orthorhombic LiCaAs in #62
functional: DFT-r2SCAN
mass per unit volume: 3.30 g cm⁻³
decomposition energy (negative if stable): -81 meV atom⁻¹
cohesive energy: 3.41 eV per atom

vasilite (Pd$_{16}$S$_7$)
functional: DFT-r2SCAN
mass per unit volume: 8.82 g cm⁻³
decomposition energy (negative if stable): -3 meV atom⁻¹
cohesive energy: 4.07 eV per atom
total density of states (TDOS) at E$_F$: 0.68 per eV per atom

cubic germanium(II) telluride
functional: r²SCAN+rVV10
mass per unit volume: 6.33 g cm⁻³
decomposition energy (negative if stable): 49 meV atom⁻¹
cohesive energy: 3.30 eV per atom
measured: density = 6.16 g/cm³ (cubic, 298 K); GeTe (R3m): cohesive energy = 589 kJ/mol (heats of formation)

monoclinic Y$_2$NiGe in #11
functional: DFT-r2SCAN
mass per unit volume: 5.90 g cm⁻³
decomposition energy (negative if stable): 35 meV atom⁻¹
cohesive energy: 4.92 eV per atom
total density of states (TDOS) at E$_F$: 0.26 per eV per atom

Hf$_2$AlC MAX phase in #194
functional: DFT-r2SCAN
mass per unit volume: 9.94 g cm⁻³
decomposition energy (negative if stable): 24 meV atom⁻¹
cohesive energy: 6.75 eV per atom
total density of states (TDOS) at E$_F$: 0.27 per eV per atom
measured: density = 9.94 g/cm³ (theoretical density from lattice parameters)

rorisite (CaClF) in P4/nmm
functional: DFT-r2SCAN
mass per unit volume: 3.06 g cm⁻³
decomposition energy (negative if stable): -28 meV atom⁻¹
cohesive energy: 4.94 eV per atom

orthorhombic ThP$_2$ in #62
functional: DFT-r2SCAN
mass per unit volume: 7.39 g cm⁻³
decomposition energy (negative if stable): 29 meV atom⁻¹
cohesive energy: 5.48 eV per atom
total density of states (TDOS) at E$_F$: 0.11 per eV per atom

rhombohedral C$_6$H$_{12}$PN$_3$ in #160
functional: DFT-r2SCAN
mass per unit volume: 1.39 g cm⁻³
decomposition energy (negative if stable): 235 meV atom⁻¹
cohesive energy: 4.20 eV per atom